Simulation summary

Within PBEsol, PdSi (palladium monosilicide) [P2_13] is found to have a ρ of 7.976 g cm⁻³, a nearest-neighbor distance averaged over all atoms of 2.556 Å, an a of 4.820 Å and an avg. NN distance at the Pd site (13 neighbors) of 2.768 Å. Measurements on PdSi (Pnma) find a density of 7.69 g/cm³.
ordered CdS0.8Se0.2 [I-4m2] was studied in PBEsol, where its ρ equals 5.016 g cm⁻³, its nearest-neighbor distance averaged over all atoms equals 2.539 Å, its a equals 4.163 Å, its unit-cell parameter c equals 29.38 Å and its avg. NN distance at the Cd site (4 neighbors) equals 2.548 Å.
In2AlGaSb3As [Amm2] was studied in r²SCAN, where its ρ equals 5.248 g cm⁻³, its nearest-neighbor distance averaged over all atoms equals 2.629 Å, its a equals 4.392 Å, its unit-cell parameter b equals 8.832 Å, its unit-cell parameter c equals 12.51 Å and its avg. NN distance at the Sb site (4 neighbors) equals 2.732 Å.
TeMoO6 [P2_1/m] was studied in PBEsol, where its ρ equals 4.850 g cm⁻³, its nearest-neighbor distance averaged over all atoms equals 1.853 Å, its a equals 3.845 Å, its unit-cell parameter b equals 5.336 Å, its unit-cell parameter c equals 10.66 Å and its lattice parameter β (conventional cell) equals 90.11 deg.
Sr2ZrTiO6 [Pmm2] was studied in PBEsol, where its ρ equals 5.267 g cm⁻³, its nearest-neighbor distance averaged over all atoms equals 2.116 Å, its a equals 4.027 Å, its unit-cell parameter b equals 5.663 Å, its unit-cell parameter c equals 5.672 Å and its min. NN distance for Ti equals 1.910 Å.
Within r²SCAN, Ag2I3 [R-3c] is found to have a ρ of 6.138 g cm⁻³, a nearest-neighbor distance averaged over all atoms of 2.970 Å, an a of 7.406 Å, a unit-cell parameter c of 20.38 Å and an avg. NN distance at the I site (4 neighbors) of 2.984 Å.
Within r²SCAN, Ga3Sb2As [P3m1] is found to have a ρ of 5.437 g cm⁻³, a nearest-neighbor distance averaged over all atoms of 2.554 Å, an a of 4.236 Å, a unit-cell parameter c of 10.37 Å and an avg. NN distance at the Sb site (4 neighbors) of 2.626 Å.
HfSiC2 [P3m1] was studied in PBE, where its ρ equals 7.215 g cm⁻³, its nearest-neighbor distance averaged over all atoms equals 1.984 Å, its a equals 3.332 Å, its unit-cell parameter c equals 11.04 Å and its avg. NN distance at the Hf site (4 neighbors) equals 2.131 Å.
Within PBE, ZnPb3 [P6_3/mmc] is found to have a ρ of 9.973 g cm⁻³, a nearest-neighbor distance averaged over all atoms of 3.367 Å, an a of 6.832 Å, a unit-cell parameter c of 5.660 Å and a min. NN distance for Pb of 3.350 Å.
Within PBE, MoC [P63/mmc] is found to have a ρ of 8.550 g cm⁻³, a nearest-neighbor distance averaged over all atoms of 2.205 Å, an a of 2.912 Å, a unit-cell parameter c of 5.710 Å and an avg. NN distance at the C site (6 neighbors) of 2.206 Å. Measurements on MoC (hexagonal close-packed) find a density of 8.88 g/cm³ (theoretical density).
GeHf5N8 [I-4] was studied in PBE, where its ρ equals 8.673 g cm⁻³, its nearest-neighbor distance averaged over all atoms equals 1.988 Å, its a equals 7.553 Å, its unit-cell parameter c equals 7.231 Å and its avg. NN distance at the Hf site (4 neighbors) equals 2.059 Å.
PdSe (palladium(II) selenide) [P6_3mc] was studied in PBE, where its ρ equals 6.769 g cm⁻³, its nearest-neighbor distance averaged over all atoms equals 2.464 Å, its a equals 3.821 Å, its unit-cell parameter c equals 7.194 Å and its min. NN distance for Pd equals 2.464 Å. Experimentally, PdSe (P42/m) has a density of 7.8 g/cm³.